Calculated properties

Q: What does r2SCAN+rVV10 give for Si$_{24.6}$Al$_{13.2}$O$_{48.5}$N$_{13.7}$ glass (remark: a learned potential made the glass)?
A: The density is 2.730 g/cm³, the modulus of elasticity in tension is 131 GPa, the ⟨CN_cation⟩ is 4.11, the mean bond length is 1.719 Å and the energy of formation ΔE$_f$ is -2.54 eV per atom.

Task: estimate the r2SCAN+rVV10 result for SnGeSbSe glass (atomic ratio Sn:Ge:Sb:Se = 8:20:42:30) (remark: a learned potential made the glass).
Answer: density 5.633 g/cm³, modulus of elasticity in tension 32.6 GPa, CN_avg 3.08, mean bond length 2.714 Å and energy of formation ΔE$_f$ -0.0409 eV per atom

Q: What does r2SCAN+rVV10 give for GeAsSe glass (atomic ratio Ge:As:Se = 45:6:49) (remark: a learned potential made the glass)?
A: The density is 4.658 g/cm³, the modulus of elasticity in tension is 27.7 GPa, the CN_avg is 2.96, the mean bond length is 2.456 Å and the energy of formation ΔE$_f$ is -0.118 eV per atom.

Q: What does r2SCAN+rVV10 give for amorphous Ta51Al36La13 oxide (remark: a learned potential made the glass)?
A: The density is 6.402 g/cm³, the modulus of elasticity in tension is 115 GPa, the ⟨CN_cation⟩ is 5.59, the mean bond length is 2.019 Å and the energy of formation ΔE$_f$ is -3.19 eV per atom.

Task: estimate the r2SCAN+rVV10 result for Ta$_{15.7}$Nb$_{12.9}$O$_{71.4}$ glass (remark: a learned potential made the glass).
Answer: density 5.713 g/cm³, modulus of elasticity in tension 71.9 GPa, ⟨CN_cation⟩ 5.55, mean bond length 1.954 Å and energy of formation ΔE$_f$ -2.93 eV per atom

Q: What does r2SCAN+rVV10 give for Si$_{23.1}$La$_{6.5}$Ti$_{4.8}$O$_{65.6}$ glass (remark: a learned potential made the glass)?
A: The density is 3.277 g/cm³, the modulus of elasticity in tension is 62.4 GPa, the ⟨CN_cation⟩ is 4.62, the mean bond length is 1.907 Å and the energy of formation ΔE$_f$ is -3.16 eV per atom.

Task: estimate the r2SCAN+rVV10 result for amorphous Ti91Te9 oxide (remark: a learned potential made the glass).
Answer: density 4.142 g/cm³, modulus of elasticity in tension 109 GPa, ⟨CN_cation⟩ 5.50, mean bond length 1.947 Å and energy of formation ΔE$_f$ -3.08 eV per atom

Q: What does r2SCAN+rVV10 give for SiAsSbTe glass (atomic ratio Si:As:Sb:Te = 19:13:37:31) (remark: a learned potential made the glass)?
A: The density is 5.319 g/cm³, the modulus of elasticity in tension is 28.8 GPa, the CN_avg is 2.94, the mean bond length is 2.688 Å and the energy of formation ΔE$_f$ is 0.0646 eV per atom.

Q: What does r2SCAN+rVV10 give for GeSiTe glass (atomic ratio Ge:Si:Te = 16:17:67) (remark: a learned potential made the glass)?
A: The density is 4.822 g/cm³, the modulus of elasticity in tension is 17.2 GPa, the CN_avg is 2.66, the mean bond length is 2.599 Å and the energy of formation ΔE$_f$ is 0.0347 eV per atom.

Q: What does r2SCAN+rVV10 give for Hf$_{32.1}$Lu$_{7.5}$O$_{30.2}$N$_{30.2}$ glass (remark: a learned potential made the glass)?
A: The density is 9.769 g/cm³, the modulus of elasticity in tension is 148 GPa, the ⟨CN_cation⟩ is 5.75, the mean bond length is 2.157 Å and the energy of formation ΔE$_f$ is -2.69 eV per atom.

Task: estimate the r²SCAN result for glassy NiTaBP (atomic ratio Ni:Ta:B:P = 44:31:18:7) (remark: a learned potential made the glass).
Answer: density 11.78 g/cm³, CN_avg 11.6, mean bond length 2.556 Å and energy of formation ΔE$_f$ -0.292 eV per atom

Q: What does r2SCAN+rVV10 give for Si$_{25.8}$Al$_{13.3}$O$_{39.6}$N$_{21.3}$ glass (remark: a learned potential made the glass)?
A: The density is 2.804 g/cm³, the modulus of elasticity in tension is 147 GPa, the ⟨CN_cation⟩ is 4.11, the mean bond length is 1.732 Å and the energy of formation ΔE$_f$ is -2.29 eV per atom.